Calculated properties

Task: estimate the HSE06 result for a (001) slab of TlBaVO4 [Pnma] (terminated by Ba over 2 O, from the bulk band edges).
Answer: ionization potential 5.19 eV